DFT results

At the r2SCAN level, orthorhombic HfZr2(110) (Cmcm) shows a γ_surf of 1.8 J m-2.

At the r2SCAN level, tetragonal NpPd2Si2 (I4/mmm) shows a cell volume per atom of 17 Å³/atom.

According to HSE06, K2LiP (P63/mmc) has a computed smallest valence-to-conduction band separation at the same k-point of 1.36 eV.

According to r2SCAN, orthorhombic AuMg2(110) (Pnma) has a γ_surf of 1.0 J m-2.

At the PBEsol level, tetragonal Ba3O5Si (I4/mcm) shows a ρ_calc of 5.91 g/cc.

At the r2SCAN level, orthorhombic AsMoO6Rb (Fddd) shows a heat of formation of -1.9 eV per atom.

At the VASP (PBE+U) level, Pd(100)|MgO|NiO|MgO at −0.7% strain shows a workfunction of 3.49 eV, an ordering energy E_order of 80.6 meV and a work per unit area to separate the interface into two free surfaces of 0.678 J m-2.

According to HSE (33% exact exchange), SnSe, doped with 10^18.25 cm⁻³ Na, grown at 320 °C with anion share 1 has an acceptor transition level relative to the VBM of 0.00300 eV.

According to r2SCAN, rhombohedral FOY (R-3m) has a ρ_calc of 5.23 g/cc, a decomposition energy (negative if stable) of -28 meV/atom and a cohesive energy of 6.82 eV per atom. When FOY (R-3m) is measured, the density is 5.23 g/cm³ (rhombohedral, powder, X-ray density, X-ray diffraction).

According to a learned potential (on structures that it relaxed and DFT didn't), C11b MoSi2 (ion: H, by: interstitial, directions: 1) has a MLIP-predicted Em(H_i) of 0.35 eV.

At the r2SCAN level, orthorhombic AlCuS2 (Pmc21) shows a heat of formation of -1.0 eV per atom.

At the PET-MAD, on a structure that it relaxed and DFT didn't level, Heusler CuRh2Sn(110) shows a carbon adatom adsorption energy Ead predicted by an ML potential on its own relaxed structure of 1.69 eV.

According to r2SCAN, monoclinic As2MoNbS4(001) (P2/m) has a γ_surf of 0.0 J m-2.

At the r2SCAN level, monoclinic ordered NdGa0.5Al0.5O3 (P21/c) shows a heat of formation of -3.2 eV per atom.

According to r²SCAN+rVV10, monoclinic O4TeZn (P21/c) has a magnetization M of 0.0 μB/atom.

According to r2SCAN, a He_i center in monoclinic N5Ti4 (C2/m) has a single-atom helium binding energy in the host of -1.07 eV, a lattice volume expansion due to a single helium interstitial of 2.1 Å³ and a net cell magnetic moment change ΔM for one added He atom of 0.00 Bohr magnetons.